{"compound": "LiAgGa₂Te₄", "space_group": "I-4", "method": "Hartree-Fock", "minimum optical phonon frequency ω_min at the Γ point (imaginary modes negative) [cm^-1]": 46.34}
{"compound": "PtCu₂", "space_group": "Fm-3m", "system": "keeping the PtAl₂ lattice", "method": "HSE12s", "minimum optical phonon frequency ω_min at the Γ point (imaginary modes negative) [cm^-1]": 148.8}
{"compound": "Ta₂Cu", "space_group": "P2₁/m", "method": "HISS", "minimum optical phonon frequency ω_min at the Γ point (imaginary modes negative) [cm^-1]": 69.34}
{"compound": "Mg₂CdZnTe₄", "space_group": "Pmm2", "method": "DFT (r2SCAN)", "minimum optical phonon frequency ω_min at the Γ point (imaginary modes negative) [cm^-1]": 36.70, "mean clamped-ion dielectric constant": 6.174, "directionally averaged long-wavelength refractive index": 2.485}